Computed values

formula & space group & method & density of states within about 0.4 eV of the Fermi level [states/eV per atom] \\
\hline
ZrNbNi$_{2}$Si$_{4}$ & P4mm & PBEsol & 0.588 \\
NiZrGeAs & P4/nmm & r²SCAN+rVV10 & 0.627 \\